Q: What does rev-vdW-DF2 give for atomic F adlayer on Ir(100) (in-plane cell area 1.19 nm²)?
A: The average formation energy per adsorbate at a coverage of 15.9 nm⁻², relative to gas-phase F₂ is -2.26 eV, the average formation energy per adsorbate at a coverage of 18.5 nm⁻², relative to gas-phase F₂ is -2.00 eV and the average formation energy per adsorbate at a coverage of 21.0 nm⁻², relative to gas-phase F₂ is -1.70 eV.